Formula; System; Method; Remark; Result
indium zinc oxide (amorphous, 1 In per 1 Zn); "In atom (bonded to 5 O; 2.58 Å from the defect) at interstitial H (charge +1; as a hydroxyl; nearest metals In at 2.6 Å, In at 2.7 Å, In at 2.7 Å, In at 2.8 Å and In at 2.9 Å)"; HSE06 on r2SCAN geometries; "such values missed their lab check, which had only other elements; a learned potential made the glass"; QCC C_Q for In-115 -125 MHz
amorphous In-Ga-Zn oxide (In:Ga:Zn = 3:2:1); "In atom (bonded to 5 O; 3.51 Å from the defect) at an O vacancy holding one H (charge -1; as H on metal; the missing O was bonded to 2 In and 1 Ga; nearest metals Ga at 1.9 Å, In at 2.3 Å, In at 2.3 Å, In at 3.3 Å and In at 3.5 Å)"; LAK on r2SCAN geometries; "such values missed their lab check, which had only other elements; a learned potential made the glass; it may ionize in a larger cell; metals trap two of the electrons, and in HSE06 such forms are almost never as stable as charge +1"; QCC C_Q for In-115 191 MHz
indium zinc oxide (amorphous, 5 In per 1 Zn); "In atom (bonded to 5 O; 3.07 Å from the defect) at interstitial H (charge -1; as a hydroxyl; nearest metals Zn at 2.5 Å, Zn at 2.7 Å, In at 2.8 Å, In at 2.8 Å and In at 2.9 Å)"; DFT-r2SCAN; "such values missed their lab check, which had only other elements; a learned potential made the glass; it may ionize in a larger cell; metals trap two of the electrons, and in HSE06 such forms are almost never as stable as charge +1"; "QCC C_Q for In-115 209 MHz; η (EFG) 0.35"
indium gallium oxide (amorphous, 1 In per 2 Ga); In atom (bonded to 5 O at 2.07 to 2.23 Å), defect-free, quenched sample 4; r2SCAN with semicore states; "such values missed their lab check, which had only other elements; a learned potential made the glass"; QCC C_Q for In-115 -236 MHz
amorphous form of In2O3; In atom (bonded to 6 O at 2.15 to 2.38 Å) (the lower in coupling of 2 such), defect-free, quenched sample 5; r2SCAN with semicore states; "such values missed their lab check, which had only other elements; a learned potential made the glass"; QCC C_Q for In-115 -188 MHz
amorphous In-Ga-Zn oxide (In:Ga:Zn = 2:1:3); In atom (bonded to 5 O at 2.06 to 2.28 Å), defect-free, quenched sample 5; LAK on r2SCAN geometries; "such values missed their lab check, which had only other elements; a learned potential made the glass"; QCC C_Q for In-115 -188 MHz
amorphous In-Zn oxide (In:Zn = 2:1); "In atom (with a share of the trapped electrons; neighbours O at 2.13, 2.15, 2.18 and 2.20 Å; nearest metal In at 2.81 Å; 4.08 Å from the defect) at interstitial H (charge -1; as a hydroxyl; nearest metals In at 2.4 Å, In at 2.5 Å, In at 2.6 Å, Zn at 2.6 Å and In at 2.9 Å)"; HSE06 on r2SCAN geometries; "such values missed their lab check, which had only other elements; a learned potential made the glass; the structure isn't a minimum in HSE06; it may ionize in a larger cell; metals trap two of the electrons, and in HSE06 such forms are almost never as stable as charge +1; includes a lasting rearrangement of the glass"; "QCC C_Q for In-115 212 MHz; η (EFG) 0.33"
amorphous indium gallium zinc oxide with an atomic ratio of In:Ga:Zn = 3:1:1; "In atom (bonded to 4 O; to 5 O without the defect; 2.72 Å from the defect) at an O vacancy (charge +2; the missing O was bonded to 4 In; nearest metals In at 2.2 Å, In at 2.5 Å, In at 2.6 Å, In at 2.7 Å and In at 3.1 Å)"; LAK on r2SCAN geometries; "such values missed their lab check, which had only other elements; a learned potential made the glass"; QCC C_Q for In-115 -191 MHz
amorphous indium gallium zinc oxide with an atomic ratio of In:Ga:Zn = 5:1:6; "In atom (with a share of the trapped electrons; neighbours O at 2.13, 2.27, 2.27, 2.28 and 2.37 Å; nearest metal Zn at 2.94 Å; 2.2 Å from the defect) at an O vacancy (charge 0; the missing O was bonded to 3 In; nearest metals In at 1.5 Å, In at 2.2 Å, In at 2.6 Å, In at 3.5 Å and Zn at 3.5 Å)"; HSE06 on r2SCAN geometries; "such values missed their lab check, which had only other elements; a learned potential made the glass; includes a lasting rearrangement of the glass; the sign means little, as η is near 1"; "QCC C_Q for In-115 239 MHz; η (EFG) 0.98"
amorphous In-Ga oxide (In:Ga = 2:1); In atom (bonded to 6 O at 2.09 to 2.41 Å), defect-free, quenched sample 4; r2SCAN with semicore states; "such values missed their lab check, which had only other elements; a learned potential made the glass"; QCC C_Q for In-115 -226 MHz
amorphous indium gallium zinc oxide with an atomic ratio of In:Ga:Zn = 10:1:1; In atom (bonded to 6 O at 2.07 to 2.30 Å), defect-free, quenched sample 6; r2SCAN with semicore states; "such values missed their lab check, which had only other elements; a learned potential made the glass"; QCC C_Q for In-115 -227 MHz
amorphous In-Ga-Zn oxide (In:Ga:Zn = 2:1:2); "In atom (with a share of the trapped electrons; neighbours O at 2.07, 2.22, 2.27 and 2.46 Å; nearest metal In at 2.87 Å; 2.97 Å from the defect) at interstitial H (charge -1; as a hydroxyl; nearest metals Zn at 2.5 Å, In at 2.8 Å, In at 3.0 Å, In at 3.1 Å and Zn at 3.2 Å)"; DFT-r2SCAN; "such values missed their lab check, which had only other elements; a learned potential made the glass; metals trap two of the electrons, and in HSE06 such forms are almost never as stable as charge +1"; "QCC C_Q for In-115 -320 MHz; η (EFG) 0.18"
amorphous In-Ga oxide (In:Ga = 3:1); "In atom (bonded to 4 O; 3.04 Å from the defect) at interstitial H (charge +1; as a hydroxyl; nearest metals In at 2.4 Å, In at 2.6 Å, Ga at 2.8 Å, In at 2.8 Å and In at 3.0 Å)"; LAK on r2SCAN geometries; "such values missed their lab check, which had only other elements; a learned potential made the glass; includes a lasting rearrangement of the glass"; QCC C_Q for In-115 198 MHz
amorphous indium gallium zinc oxide with an atomic ratio of In:Ga:Zn = 4:1:1; "In atom (bonded to 6 O; 3.70 Å from the defect) at interstitial H (charge -1; as H on metal; nearest metals Zn at 1.6 Å, In at 1.9 Å, Ga at 2.8 Å, In at 2.9 Å and Ga at 3.0 Å)"; DFT-r2SCAN; "such values missed their lab check, which had only other elements; a learned potential made the glass; usually not the lowest form at this charge; includes a lasting rearrangement of the glass; the sign means little, as η is near 1"; "QCC C_Q for In-115 -108 MHz; η (EFG) 0.93"
amorphous In-Ga-Zn oxide (In:Ga:Zn = 5:1:3); "In atom (bonded to 5 O; to 6 O without the defect; 3.08 Å from the defect) at interstitial H (charge +1; as a hydroxyl; nearest metals Zn at 2.3 Å, Zn at 2.4 Å, Zn at 2.6 Å, In at 2.8 Å and Zn at 3.0 Å)"; LAK on r2SCAN geometries; "such values missed their lab check, which had only other elements; a learned potential made the glass"; QCC C_Q for In-115 -229 MHz
amorphous In-Ga-Zn oxide (In:Ga:Zn = 2:3:1); In atom (bonded to 6 O at 2.09 to 2.32 Å), defect-free, quenched sample 3; r2SCAN with semicore states; "such values missed their lab check, which had only other elements; a learned potential made the glass"; QCC C_Q for In-115 201 MHz
amorphous In-Ga oxide (In:Ga = 1:1); "In atom (bonded to 6 O; to 5 O without the defect; 2.91 Å from the defect) at interstitial H (charge -1; as a hydroxyl; nearest metals Ga at 2.6 Å, In at 2.7 Å, In at 2.9 Å, In at 2.9 Å and Ga at 2.9 Å)"; LAK on r2SCAN geometries; "such values missed their lab check, which had only other elements; a learned potential made the glass; metals trap two of the electrons, and in HSE06 such forms are almost never as stable as charge +1"; QCC C_Q for In-115 307 MHz